Calculated properties

DFT-r2SCAN gives a neutral Cu interstitial in MgCdSn2O6 (R3) (40-atom cell, from the pure elements) an E_form of 3.6 eV.
r²SCAN+rVV10 predicts that a neutral vacancy on the Ni sublattice in MgLa₂Ni₂ (No. 127) (relative to the pure elements, supercell of 30 atoms) (remark: doubtful: it includes the strain energy of another functional's geometry) has an E_form of 0.4 eV.
DFT-PBEsol gives a neutral Si vacancy in orthorhombic PtSi (Pnma) (32-atom cell, Pt-rich) an E_form of -0.6 eV.
rev-vdW-DF2 gives a neutral Se vacancy (site 3 of 3) in W2Se3Te (P3m1) (24-atom cell, from the pure elements) an E_form of 3.4 eV.
PET-OMat-S (machine-learned potential) predicts that a neutral Ar interstitial in ZnCd2Hg3S3Te3 (Cm) (36-atom cell, from the pure elements) has an E_form of 1.7 eV.
PET-OMAD-S (machine-learned potential) predicts that a neutral vacancy on the Sn sublattice in GaSnTe₂ (No. 123) (relative to the pure elements, supercell of 32 atoms) has an E_form of 0.8 eV.
MACE-MPA-0 (machine-learned potential) predicts that a neutral vacancy on the Ga sublattice in Cu₂GaScO₄ (No. 164) (relative to the pure elements, supercell of 32 atoms) has an E_form of 6.0 eV.
WC gives a neutral S interstitial in Sb₄S₃Te₃ (No. 2) (relative to the pure elements, supercell of 30 atoms) (remark: doubtful: it includes the strain energy of another functional's geometry) an E_form of 2.2 eV.
PET-OMat-S (machine-learned potential) gives a neutral vacancy on the In sublattice (next to 1 As and 3 P) in In₂Al₂PAs₃ (No. 160) (relative to the pure elements, supercell of 32 atoms) an E_form of 3.7 eV.
MACE-MPA-0 (machine-learned potential) gives a neutral vacancy on the N sublattice in TaNbN₂ (No. 187) (relative to the pure elements, supercell of 36 atoms) an E_form of 3.4 eV.
DFT-PBEsol predicts that a neutral vacancy on the W sublattice in TaWSi₄ (No. 12) (relative to the pure elements, supercell of 36 atoms) (remark: doubtful: it includes the strain energy of another functional's geometry) has an E_form of 3.9 eV.
DFT (LDA) predicts that a neutral C vacancy (site 1 of 3) in GeSi3C3Sn (P3m1) (32-atom cell, from the pure elements) has an E_form of 2.6 eV.